## CoMn4Ti5 (P4/mmm, no. 123), neutral Co vacancy, 40-atom cell, from the pure elements
r2SCAN results
remark: doubtful
energy of formation: 2.20 eV

## Be12W (I4/mmm, no. 139), neutral Be antisite on the W site, 52-atom cell, W-rich
MACE-MPA-0 (machine-learned potential) results
energy of formation: 2.58 eV

## (11-20)-oriented CInZr6 surface (R-3, no. 148), 12.8 Å film
PBEsol results
surface energy per unit area: 1.78 J m⁻²

## Ta2WN3 (P-6m2), (11-20) surface, 5.8 Å film
PET-OMat-S (machine-learned potential) results
surface energy per unit area: 2.16 J m⁻²